* zincblende silicon carbide, +2% strain along [110], no Poisson relaxation: PBE+D3(BJ) (remark: doubtful: the result may have an error that comes from the set-up or the analysis) electron effective mass 0.29 m_0 [experiment: unstrained SiC (zincblende, F-43m): electron mass 0.31 m_e]
* zincblende zinc oxide, +1.2% uniaxial deformation along [110]: PBEsol electron effective mass 0.12 m_0 [experiment: unstrained ZnO (wurtzite, P63mc): electron mass 0.27 m_e]
* BPSe4 (#82): PBEsol electron effective mass 0.84 m_0
* Pb3CdSe4 (R-3m): PBE electron effective mass 0.13 m_0
* rutile tin dioxide, external pressure of 12 GPa: GLLB-SC electron effective mass 0.27 m_0 [experiment: SnO2 (P42/mnm) at ambient pressure: electron mass 0.3 m_e (density-of-states)]
* zinc-blende ZnSe (F-43m), at 0.5 GPa: PBE+D3(BJ) electron effective mass 0.10 m_0 [experiment: ZnSe (zincblende, F-43m) at ambient pressure: electron mass 0.14 m_e]
* BAl2PAs2 (#156): SCAN electron effective mass 0.15 m_0
* zincblende boron phosphide, +0.8% uniaxial deformation along [001]: GFN1-xTB (tight binding) electron effective mass 0.52 m_0 [experiment: unstrained BP (zincblende, F-43m): electron mass 0.67 m_e (300 K)]
* rock-salt RbF (Fm-3m): rSCAN electron effective mass 0.48 m_0
* wurtzite SiGe (P63mc), -1.6% biaxial strain in the (0001) plane: PBEsol (remark: doubtful: the gap is so narrow that the bands may be inverted) electron effective mass 0.25 m_0
* geikielite (MgTiO3) (R-3): PBEsol (remark: doubtful) electron effective mass 3.35 m_0
* ordered Sc0.5Ga0.5N (#160): PBEsol electron effective mass 0.22 m_0